Simulation summary

The (011) surface of Ba24Sr11LuO36 (Pmmm) was studied in r²SCAN, where its work function φ equals 1.89 eV.

the (311) alpha-calcium surface was studied in r²SCAN, where its work function φ equals 2.80 eV. When Ca (Fm-3m) is measured, the work function is 2.76 eV (mean of literature values).

The neutral point defect V(Cd) in ZnCd4Te5 (R3m, No. 160) (under cadmium-rich conditions) was studied in r2SCAN+rVV10, where its formation energy E_f equals 2.53 eV.

Rh3Ni5 (Cmmm, No. 65) was studied in r²SCAN, where its magnetization M equals 0.88 μB/atom.

Within GW (G0W0@r2SCAN), cadmium sulfate (Cmcm, No. 63) (start: r²SCAN) is found to have a calculated bandgap energy of 6.28 eV.

Sn3Ca2O8 (C2/m, No. 12) was studied in an optimally tuned hybrid with spin-orbit coupling, where its calculated bandgap energy equals 5.32 eV.

Within r²SCAN, the (011) surface of Y2OsC2 (Pnma) is found to have a work function φ of 2.56 eV.

the (110) chalcopyrite silver gallium sulfide surface (I-42d, No. 122) was studied in r²SCAN, where its ionization energy equals 6.25 eV.

Within HSE, Al2MgGeN4 (I-42m, No. 121) is found to have a calculated bandgap energy of 4.71 eV.

barium dititanate (Pnma, No. 62) was studied in HSE, where its electron Fermi-surface complexity factor calculated with the HSE06 hybrid functional equals 1.3, its smallest principal electron effective mass (HSE06) equals 1.19 mₑ, its HSE06 electron effective mass along the heaviest direction equals 6.45 mₑ, its smallest HSE06 direct gap between the first and second conduction bands near the band edge equals 0.00 eV, its assured electron complexity factor (HSE06) equals 1.3 and its assured conduction-band density of states effective mass at the HSE06 level equals 2.39 mₑ.

Sc2SeS2 (C2/m, No. 12) was studied in r²SCAN, where its enthalpy of formation equals -2.12 eV/atom.

Within r²SCAN, a neutral Li vacancy in Li2O (Fm-3m) is found to have a change in total supercell magnetisation on introducing a vacancy of 0.00 μ_B.

The point defect Cr(Ir) in Ir3Si5 (P21/c, No. 14) was studied in the study of a defect (r2SCAN, against HSE06's band edges), where its defect formation energy at mid-gap under the most favorable growth conditions equals 0.29 eV.

Within r2SCAN+rVV10, the neutral point defect V(Cd) in CdHg2MgSe4 (I-42m, No. 121) (under cadmium-rich conditions) is found to have a formation energy E_f of 3.18 eV.

TiGa4O8 (C2/m, No. 12) was studied in r²SCAN, where its atomic volume equals 11.2 Å³ per atom.

Mg3Pt2Ga (Fd-3m) was studied in r²SCAN, where its atomic volume equals 17.3 Å³ per atom.

the (1-10) Pd13B2 surface (P-1, No. 2) was studied in r²SCAN, where its surface energy per unit area equals 1.70 J/m^2.

ZrY5N4 (C2/m, No. 12) was studied in r²SCAN, where its mass density equals 5.63 g/cm3, its E_compound − E_competing phases equals 87 meV/atom, its atomisation energy per atom equals 6.04 eV/atom and its DOS at EF equals 0.32 per eV per atom.

InCsI2 (P21/m, No. 11) was studied in r2SCAN+rVV10, where its mass density equals 4.61 g/cm3, its E_compound − E_competing phases equals 30 meV/atom and its atomisation energy per atom equals 2.70 eV/atom.

Within r2SCAN, averaged at 300 K, over all directions, Al4SiC4 (Pnma, No. 62) is found to have a ⟨mh*⟩ of 1.38 mₑ.

the (001) Ta8MnLa7O8N16 surface (P1, No. 1) was studied in r²SCAN, where its surface energy per unit area equals 1.50 J/m^2.

Within r2SCAN+rVV10, wurtzite BeSe (P63mc) is found to have an atomic volume of 17.2 Å³ per atom.

The (0001) surface of Li2TiBr6 (R-3) was studied in r2SCAN+rVV10, where its electron affinity (semilocal DFT) equals 5.61 eV and its depth of the valence band maximum below the vacuum level in semilocal DFT equals 7.33 eV.

Zn2MgAs2 (P-3m1, No. 164) was studied in r²SCAN, where its atomic volume equals 19.0 Å³ per atom.